DFT results

At the rev-vdW-DF2//r2SCAN+rVV10 level, the reaction N-H* + GaMe3 → N-GaMe2* + CH4 (first ligand exchange) on (10-10)-oriented AlN functionalized with a single NH<sub>2</sub> at every surface Al site and a single H at every surface N site (periodic cell with a 0.93 nm² cross section) (remark: not checked against measurements; includes a rearrangement after desorption) shows an E<sub>des</sub> of the gas-phase product of -0.14 eV.
At the B3LYP-D4/C-PCM level, the third transition state in the aqueous cleavage of the Si-O bond of Si(NH2)2(OH)-OSiH3 (a cluster model of silicon oxynitride) by HF with H3O⁺ (3 further explicit waters, etchant at 1 mol/L, its parts already together, associative path; at this point: Si-O forms) shows a length of the Si–O bond to the leaving group of 1.653 Å, an imag. freq. (abs. value) of 74 cm-1, a length of the forming Si–O bond of 2.673 Å and an entering group–reaction centre–leaving group angle of 175 degrees.
At the r2SCAN+rVV10 level, Zn/O co-substituted wurtzite AlN (8.33% of cation sites Zn, 8.33% of anion sites O) (cell and ions relaxed to zero stress, single Al<sub>44</sub>Zn<sub>4</sub>N<sub>44</sub>O<sub>4</sub> SQS cell) shows an average Bader charge per Al atom of 2.50 e, an average Bader charge per Zn atom of 1.12 e, an average Bader charge per N atom of -2.45 e and an average Bader charge per O atom of -1.70 e.
According to r2SCAN+rVV10, polar orthorhombic (Pca21) HfO2 with In on 3.12% of the cation sites and Nb on 3.12% of the cation sites (stress-free, one quasi-random Hf30InNbO64 cell, single domain, axis 1 the long one and 3 along the polarization as counted from fluorite) has a clamped-ion contribution to the piezoelectric constant e33 of 0.62 C/m², an e33^int of -2.03 C/m² and a clamped-ion elastic stiffness C33 of 452 GPa.
According to r2SCAN+rVV10, wurtzite Al0.67Sc0.33N with Zn on 12.5% of the cation sites and compensating vacancies on 4.17% of the N sites (stress-free, one quasi-random Al26Sc16Zn6N46 cell) has an effective coordination number (ECN) of Al of 3.9, an average bond length l<sub>av</sub> of Al of 1.898 Å, an effective coordination number (ECN) of Sc of 4.0, an average bond length l<sub>av</sub> of Sc of 2.091 Å, an effective coordination number (ECN) of Zn of 3.1 and an average bond length l<sub>av</sub> of Zn of 1.974 Å.
At the transition-state theory on rev-vdW-DF2//r2SCAN+rVV10 level, the reaction PH2(tBu) → C4H10P* + H* (by P-H scission, with the H going to the surface's O, opening one of the surface's Si-O bonds; PH2(tBu) = (tert-butyl)phosphine) on methylated amorphous SiO2 (a model of SiOCH), with 2.8 Si-CH3 and 1.4 OH per nm² (1.45 nm² cell, gas at 10 Pa) (remark: this method missed its lab check on sticking probabilities; one patch of a glass that a learned potential made; the product can fall back, so it assumes a further step that takes 1 s; the slab may have a lower form; with estimated vibrations) shows a log₁₀ of the net reaction rate per surface site (s⁻¹) at 150 °C, side reactions ignored of -33.3, a log₁₀ of the net reaction rate per surface site (s⁻¹) at 250 °C, side reactions ignored of -29.7, a log₁₀ of the net reaction rate per surface site (s⁻¹) at 350 °C, side reactions ignored of -27.2 and a log₁₀ of the net reaction rate per surface site (s⁻¹) at 450 °C, side reactions ignored of -25.4.
According to RPBE on r2SCAN+rVV10 geometries, single Rh atom on freestanding monolayer h-BN with one N vacancy (remark: not checked against measurements; leaving the opening costs more) has a top-to-bottom penetration barrier (E<sub>b</sub>) from the as-landed adsorbed state of 4.24 eV and an activation energy for passing through the sheet from below, starting from the landing site of 4.25 eV.
At the r2SCAN+rVV10 level, the band of the bend of OH bonded to three La (mixed with the skeletal bend at OH bonded to three La; antisymmetric La-O stretch of OH bonded to three La; the 6th highest in wavenumber of 6 such; 10 modes per cell) on hydroxylated h-La<sub>2</sub>O<sub>3</sub>(0001) (10.0 OH nm⁻²) (lateral cell size 1.2 nm²) (remark: such values missed their lab check in r2SCAN+rVV10; one of several forms of this termination; less sure, as it couples to atoms that were held) shows a lowest harmonic frequency in the band of 342 cm-1, a highest harmonic normal-mode frequency within the band of 440 cm-1, a harmonic vibrational wavenumber for light polarised along the surface normal of 378 cm-1 and an ω<sub>harm</sub> (E ∥ surface) of 397 cm-1.
At the PBEsol on rescaled r2SCAN geometries (VASP) level, V on Si's site at the double Shockley stacking fault (6,2) on (0001) in SiC in P6<sub>3</sub>mc (charge state +1 in 4H, measured from its bulk cubic site on whichever side of the polar fault is lower in energy, Zhdanov numbers listed towards the Si-terminated face) (remark: not checked against measurements; uncertain by about 0.01 eV from the potential step across the fault) shows a relative energy of the site in a cubic-stacked layer 0.9 Å from the fault centre towards the anion-terminated face of 0.058 eV, a relative energy of the site with local cubic stacking 1.6 Å from the fault midplane on the cation-face side of 0.117 eV and a relative energy of the site in a cubic-stacked layer 3.5 Å from the fault centre towards the anion-terminated face of 0.017 eV.
According to ωB97X-D3(BJ), gaseous Ta(O)H2⁺ (singlet, cation of: dihydridooxotantalum) has a ZPE correction of 0.439 eV.
According to r2SCAN + a Boltzmann size-effect model, γ-TiCu ((001)-oriented single crystal, current in the (001) plane at 90° to [100], completely diffuse boundary scattering at the surfaces) (remark: not checked against measurements; its bulk resistivity comes from a calculation that missed its lab check) has a thin-film resistivity at 295 K and 5 nm thickness of 22.5 micro-ohm cm, a thin-film resistivity at 295 K and 10 nm thickness of 19.4 micro-ohm cm and a thin-film resistivity at 295 K and 20 nm thickness of 17.7 micro-ohm cm.
At the DD-r2SCAN level, a Sn–H defect pair (Sn<sub>Ge</sub>–H<sub>i</sub>) in diamond-cubic Ge (net spin moment: 1 μB for charge 0, 0 μB for charge -1) (remark: one charge is never the lowest (negative U); from an extrapolated curve; such barriers missed their lab check, and real ones can be far lower) shows an E<sub>b</sub>,n (classical, CC diagram, q = 0 before capture) of 0.35 eV and a classical barrier to hole trapping by the defect in charge state -1, from configuration-coordinate curves of 0.07 eV.
At the r2SCAN on r2SCAN+rVV10 geometries level, one CO molecule in amorphous SiN:H containing 20 at.% hydrogen (modeled as Si<sub>44</sub>N<sub>62</sub>H<sub>26</sub>) (one cell's bottleneck, 6 Si/6 N ring, center 0.84 Å from nearest undisplaced glass atom, min. contact C–H 1.89 Å) (remark: not checked against measurements; the glass is a bond-switching model; for the intact gas, which may also react with the glass) shows an E<sub>TS</sub> − E<sub>gas</sub> for permeation (TS: highest point of the easiest path through the glass, gas: free-gas reference state) of 3.75 eV and an overall diffusion barrier along the optimal minimum-energy path (MEP) through the glass, referenced to the lowest-energy site of 3.92 eV.
At the DFT (r2SCAN) level, an O atom (bonded to 2 In, 1 Ga and 1 Zn; 3.83 Å from the defect) at interstitial H (charge -1; as H on metal; nearest metals Zn at 1.8 Å, In at 2.0 Å, Zn at 2.1 Å, Ga at 3.1 Å and Ga at 3.4 Å) in melt-quenched amorphous InGaZnO<sub>4</sub> (quench rate 3 K/ps) (remark: not checked against measurements; a learned potential made the glass; usually not the lowest form at this charge; includes a lasting rearrangement of the glass; without the cell's charged background, about 0.2 eV higher per unit of positive charge; with the core hole its sign may differ) shows an initial-state O 1s core-level shift (CLS) from the mean O binding energy in the defect-free film of 0.19 eV and an initial-state O 1s core-level binding energy shift relative to the same atom in the defect-free structure of -0.17 eV.
At the rev-vdW-DF2 level, NiF on Ni/Si-terminated NiSi(111) (remark: a bond is so stretched that an adsorbate may be little more than its pieces; some starts fell apart, so it may be short-lived) shows a sum of net atomic Bader charges over the adsorbate of -0.99 e, a work function change upon adsorption at one adsorbate per 1.16 nm² of 0.17 eV and a highest harmonic vibrational frequency of the adsorbate of 502 cm-1.
At the transition-state theory on optB88-vdW//r2SCAN+rVV10 level, the reaction Mo(C6H6)2 → Mo(C6H6)* + C6H6* on clean cobalt (0001) surface (0.84 nm² supercell, gas pressure 10 Pa) (remark: r2SCAN+rVV10 missed its lab check on sticking probabilities; a higher saddle may lie on the way; crowded by its periodic images; the adsorbed molecule has a nearly broken bond; the saddle covers only part of the step; with estimated vibrations) shows a log k (base 10, k in s⁻¹) for the surface reaction from the adsorbed state at 250 °C of 3.8.